When interstitial F at the Σ3 (112)[1-10] symmetric tilt grain boundary in fluorite CoSi2 (0.96 solute atoms per nm²) is calculated with GGA-PBEsol (remark: not checked against measurements), the segregation energy from the same sort of site in bulk CoSi2 (negative if bound) (most stable site) is -2.67 eV.